| crystal | symmetry | system | method | remark | result |
|---|---|---|---|---|---|
| S-doped Rh(111) (one substitutional dopant, site 2.2 Å below the surface) | - | - | r2SCAN+rVV10 on rescaled rev-vdW-DF2 geometries | the same calculation in rev-vdW-DF2 missed its lab check on pure metals; the slab may have a lower magnetic state | substitutional formation energy E_f (μ_S from gaseous H₂S minus H₂, μ_Rh from bulk solid Rh) 0.82 eV; solute segregation energy (zero at the corresponding site 4.3 Å deep, negative where this site is more stable) -0.36 eV |
| a-InGaZnO (In:Ga:Zn = 2:1:1) | - | Zn atom (bonded to 4 O; 3.22 Å from the defect) at an O vacancy holding two H (charge +2; as one H on metal and a hydroxyl; the missing O was bonded to 2 In and 2 Zn; nearest metals Zn at 1.9 Å, In at 2.2 Å, In at 2.2 Å, Zn at 2.6 Å and Zn at 3.5 Å) | HSE06 on r2SCAN geometries | such values missed their lab check; a learned potential made the glass | ⁶⁷Zn quadrupole coupling constant (C_Q) 14.4 MHz |
| the reaction BHOCH(CH2N(CH3)2)(CH3)* → BOCH(CH2N(CH3)2)(CH3)* + H* on Cu(111) | - | - | harmonic transition-state theory on rev-vdW-DF2 | this method missed its lab check on barriers | 200 °C forward rate constant, log10(k/s⁻¹) 9.7; 300 °C forward rate constant, log10(k/s⁻¹) 10.3; 400 °C forward rate constant, log10(k/s⁻¹) 10.8; log10 of the site-normalized backward rate constant in s⁻¹ at unit coverages, 300 °C 10.2 |
| underdense amorphous InGaZnO₄ of density 5.53 g/cm³ | - | hydroxyl's O at interstitial H (charge +1) | r²SCAN | such values missed their lab check; a learned potential made the glass; some sites aren't minima in HSE06; some sites include a lasting rearrangement of the glass | 32-site mean of the magnitude of C_Q = eQV_zz/h for O-17 5.93 MHz; minimum magnitude of the ¹⁷O quadrupolar coupling constant C_Q over 32 sites 3.21 MHz; maximum absolute nuclear quadrupole coupling constant C_Q of oxygen-17 among 32 sites 7.44 MHz; 1σ spread in the magnitude of C_Q(¹⁷O) across 32 sites 0.97 MHz; mean absolute nuclear quadrupole coupling constant C_Q of oxygen-17 across the 5 sites bonded to 1 gallium and 2 zinc neighbours 6.05 MHz; size of the quadrupole coupling C_Q of ¹⁷O (mean over the 4 sites where it's bonded to 2 In) 6.27 MHz |
| silicon (Si) | - | nitrogen interstitial, charge 0, Cs symmetry, local vibrational mode: the 4th highest of 4, mostly of atoms other than the defect's N | r²SCAN | - | harmonic vibrational wavenumber 525 1/cm |
| hydroxylated monoclinic ZrO2(-111), with 4.5 bridging OH per nm², carrying the product of O-H* + RuCp2 → O-Ru(C5H5)* + CpH | - | reaction Ru(C5H5)* + H2 → RuH(C5H5)* + H* (with that H on an atom that held the fragment), 1.33 nm² cell, gas at 10 Pa | transition-state theory on optB88-vdW//r2SCAN+rVV10 | not checked against measurements; a lower path may exist; the precursor's own reaction is doubtful; the product can fall back, so it assumes a further step that takes 1 s | log10 of net reaction events per site per second at 150 °C, disregarding competing reactions -8.2; log10 of net reaction events per site per second at 250 °C, disregarding competing reactions -7.8; log10 of net reaction events per site per second at 350 °C, disregarding competing reactions -8.2; log10 of net reaction events per site per second at 450 °C, disregarding competing reactions -8.6 |
| hydrolytic cleavage by H₃O⁺(aq) of the Si–N bond in Si(OSiH₃)₂(OH)-NHSiH₃ (a molecular model of SiO_xN_y) | - | 3 further explicit waters, etchant at 1 mol/L, associative path | ωB97M-V/C-PCM//B3LYP-D4 | this method missed its lab check; the change with temperature is unreliable; ωB97M-V's Si-N barriers are far below those from measured etch rates | log10 of the Eyring rate constant per bond (s⁻¹) at 80 °C and 1 M etchant 4.7; log10 of the Eyring rate constant per bond (s⁻¹) at 160 °C and 1 M etchant 4.3 |
| zirconium trialuminide (Al₃Zr) | I4/mmm | random substitution of aluminum by zirconium, D023 structure, 5.8 per 100 lattice sites, or 8% of the Al sites | GGA-PBEsol | - | mass per unit volume 4.41 g/cm³; volumetric strain with respect to the ideal crystal with an equal number of sites (error bar of at least 0.5 percentage points) 3.1 % |
| silicon carbide (SiC) | P6₃mc | substitutional O on the C site at the (4,1) stacking fault on the (0001) plane, 4H polytype, Zhdanov numbers counted towards the Si face, charge 0 | HSE06 on r2SCAN geometries (VASP) | not checked against measurements; a lower structure may be missing | E_seg (site nearest the SF plane vs. bulk k site, negative = bound) -0.170 eV |
| α-cristobalite SiO2(101) with 4.9 single silanols per nm² | - | reaction O-SiMe3* + Si2Cl6 → O-Si(SiCl3)Cl2* + SiMe3Cl (inhibitor's displacement; following O-H* + SiMe3(NMe2) → O-SiMe3* + HNMe2; the grafted Si is bonded to one O of the surface; SiCl3 = trichlorosilyl), 1.63 nm² cell | transition-state theory on rev-vdW-DF2//r2SCAN+rVV10 | not checked against measurements | log10 k_ads→TS (k in s⁻¹) at 100 °C -28.2; log10 k_ads→TS (k in s⁻¹) at 200 °C -20.1; log10 k_ads→TS (k in s⁻¹) at 300 °C -14.8; log10 k_ads→TS (k in s⁻¹) at 400 °C -11.1 |
| clean W(110) | - | ordered monolayer of the phosphonic acid C12H24F3O3P (R-PO(OH)2 → RPO3H* + ½ H2, R = 12,12,12-trifluorododecyl), 4.04 molecules per nm², 2 per cell | r2SCAN+rVV10 on rev-vdW-DF2 geometries | this kind of calculation missed its lab check; such changes were mostly too negative | WF shift vs. uncoated substrate -1.92 eV |
| chlorine impurity at the (112̄2)[11̄00] symmetric tilt boundary in hexagonal close-packed ruthenium | - | substituting for Ru 1.7 Å from the boundary plane, one solute atom per 0.95 nm² | r²SCAN | this method missed its lab check | ΔE_seg (bulk Ru substitutional reference, negative = exothermic segregation) -0.15 eV |